[r2SCAN meta-GGA] cubic niobium (Im3̄m, #229), in shear on (001) along [100], other stresses relaxed (remark: this method missed its lab check; the structure may change to another form before the highest stress): normalized ideal shear strength τ_max/G = 1.217
[r2SCAN meta-GGA] NiSi (Pnma), MnP-type structure, axes b < a < c, in shear on (101) along [010], other stresses relaxed (remark: this method missed its lab check; not well converged with the k-mesh, so an early peak may not be real): normalized ideal shear strength τ_max/G = 0.097